DFT results

formula, symmetry, case, method, remark, principal ²⁷Al hyperfine value (smallest in size) [MHz], principal ²⁷Al hyperfine value (middle in size) [MHz], principal ²⁷Al hyperfine value (largest in size) [MHz]
wurtzite AlN, P63mc, "S on N's site next to Sc on Al's site, charge 0, spin 1/2, about Cs symmetry, nucleus: Al with 3 N at 1.85 to 1.87 Å and 1 S at 2.19 Å, 3.8 Å from the atom with the most spin", HSE, the isotropic part lacks core polarization, 49.3, 49.4, 59.6
θ-alumina, "C2/m, monoclinic", "magnesium dopant on an aluminum site, charge 0, spin 1/2, on the Al site with 6 O at a mean 1.93 Å, about C1 symmetry, nucleus: Al with 6 O at 1.87 to 1.96 Å, 1.96 Å from the atom with the most spin", HSE, "HSE06, which gave the structure, may spread the hole too far; the isotropic part lacks core polarization", -13.2, -16.3, -16.4